{"compound": "CuAl2SiBS7", "space_group": "P31", "method": "r²SCAN", "strain at the best simple match to GaAs(111) that keeps its symmetry [%]": 1.7}